UTi₂ [Fd3̄m, No. 227]; r2SCAN; B_0: 103 GPa
LiMgPdSn [P4̄2m, No. 111]; PET-OMat-S (machine-learned potential); B_0: 67 GPa
WPt₂Ni₂ [C2/m, No. 12]; MACE-MPA-0 (machine-learned potential); B_0: 268 GPa
Hf₂Si [P6̄2m, No. 189]; HSE06; B_0: 146 GPa